surface reaction CH3CCH2_ads → CH3CCH_ads + H_ads on CoSi(100), Co/Si termination
functional: optB88-vdW//rev-vdW-DF2
remark: not checked against measurements
reaction energy (each species adsorbed separately): 0.72 eV

clean Ru(0001), reaction [CH3O3S]* + Hf(NMe2)4 → NMe2* + [CH3O3S]Hf(NMe2)3* (Hf(NMe2)4 = tetrakis(dimethylamido)hafnium) at a full inhibitor layer of methanesulfonic acid (bound by MeSO3H → CH3SO3* + ½ H2; 5.7 per nm²), less one molecule per cell,, surface cell area 1.57 nm²
functional: rev-vdW-DF2//r2SCAN+rVV10
remark: not checked against measurements; a chelated product may be lower
reaction energy (from the separated reactants to the adsorbed products): -1.13 eV

elementary step RuF2(ads) + H(ads) → RuF(ads) + HF(ads) on CsCl-type RuSi(110) with Ru/Si termination
functional: r2SCAN+rVV10//rev-vdW-DF2
remark: this method puts whole depositions too far uphill
reaction energy (each species adsorbed separately): 0.28 eV

the reaction Ta(Cp)* → Ta* + (Cp)* on Al-terminated Al3Ta(110)
functional: r2SCAN+rVV10//rev-vdW-DF2
remark: this method puts whole depositions too far uphill
reaction energy (each species adsorbed separately): 2.49 eV

Re(0001) with 1.0 F per nm² on its terrace, etch step *ReF3 + *F → ReF4(g) (the Re is an adatom, and takes F from the terrace), 1.05 nm² cell
functional: rev-vdW-DF2//r2SCAN+rVV10
remark: not checked against measurements; the open-shell product is less sure
reaction energy (to the separated products): 4.23 eV
desorption energy of the gaseous product: 3.75 eV
desorption energy of the gaseous product (from its lowest adsorbed form found): 3.86 eV

the reaction MoO(NH3)Cl2* → MoO(HCl)(NH2)Cl* on Mo/N-terminated β-Mo2N(001)
functional: r2SCAN+rVV10//rev-vdW-DF2
remark: this method puts whole depositions too far uphill
reaction energy (each species adsorbed separately): 1.57 eV

surface reaction CH3NH2* → CH3NH* + H* on the Si-terminated MnP-type RhSi(011) surface (axes b < a < c)
functional: optB88-vdW//rev-vdW-DF2
remark: not checked against measurements
reaction energy (each species adsorbed separately): -0.01 eV

amorphous SiCN:H dielectric whose H atomic fraction is 21% (represented by Si46N32C26H28), reaction Si-N + NH3 → Si-NH2 + H-N of one molecule with one Si-N bond, lowest among the bonds of this kind examined
functional: PBE0-D3(BJ) on r2SCAN+rVV10 geometries
remark: the same calculation in r2SCAN+rVV10 missed its lab check on reaction energies; the glass is a bond-switching model; this glass's gap and easiest reactions may be those of defects
reaction energy (from the free gas and the empty glass, negative if favourable): -1.21 eV

the reaction SiH3SiH2SiH2* → SiH2SiH2* + SiH3* on Si-terminated CoSi2(111)
functional: RPBE//rev-vdW-DF2
remark: not checked against measurements; a pose with a barely broken bond is lower; a bond is so stretched that an adsorbate may be little more than its pieces
reaction energy (each species adsorbed separately): -1.16 eV

cleavage of hydrogen from surface-bound HCHO, with HCO and H both staying adsorbed, on NbSi2(10-12) terminated by silicon
functional: optB88-vdW//rev-vdW-DF2
remark: not checked against measurements; the surface itself rearranges
reaction energy (each species adsorbed separately): 0.34 eV

elementary step TiNI2* → TiI2* + N* over the TiN(100) facet terminated by both nitrogen and titanium
functional: r2SCAN+rVV10//rev-vdW-DF2
remark: this method puts whole depositions too far uphill
reaction energy (each species adsorbed separately): 3.00 eV

cyclo[CCH(O)CHCHCHCH]_ads → cyclo[CCCH(O)CHCHCH]_ads + H_ads at the rhodium (211) surface
functional: RPBE//rev-vdW-DF2
remark: not checked against measurements
reaction energy (each species adsorbed separately): -0.17 eV